Simulation summary

crystal & space group & system & functional & remark & weakest principal silicon-29 hyperfine coupling [MHz] & ²⁹Si principal hyperfine coupling constant (intermediate in magnitude) [MHz] & ²⁹Si principal hyperfine coupling constant of largest magnitude [MHz] \\
\hline
beta-silicon nitride & - & Ti on the Si site paired with P on the Si site, charge 0, spin 1/2, about C1 symmetry, nucleus: Si with 4 N at 1.73 to 1.74 Å, 4.59 Å from the atom with the most spin & HSE06 & the isotropic part lacks core polarization & -7.96 & -8.10 & -10.0 \\
4H-silicon carbide & - & Mg on the Si site paired with Ga on the Si site, 4H polytype, charge -1, spin 1, on the hexagonal site of Si and the quasi-cubic site of Si, about C1 symmetry, nucleus: Si with 4 C at 1.85 to 1.89 Å, 3.76 Å from the atom with the most spin & HSE06 & the ground state is unsure; the isotropic part lacks core polarization & 14.3 & 15.0 & 15.6 \\
diamond cubic silicon & Fd-3m & substitutional Zn impurity paired with a substitutional S impurity, charge +1, spin 1/2, about Cs symmetry, nucleus: Si with 4 Si at 2.36 to 2.37 Å, 3.83 Å from the atom with the most spin, mean of 2 alike & HSE06 & probably depends on the cell's size; the isotropic part lacks core polarization & -3.70 & -4.27 & -17.6 \\